Computed values

At the r2SCAN+U and HSE06 level, Sr4CoMn2O9 (space group P1) shows a highest polar longitudinal frequency of 725 cm-1. According to DFT (r2SCAN), CaYO(BO3) (space group Pnma) has a highest polar longitudinal frequency of 1364 cm-1. According to r2SCAN and HSE06, ZnMnCr4S8 (space group F-43m, No. 216) has a highest polar longitudinal frequency of 395 cm-1. At the r2SCAN and r2SCAN+rVV10 level, Y2TeS2 (space group Immm, No. 71) shows a highest polar longitudinal frequency of 367 cm-1.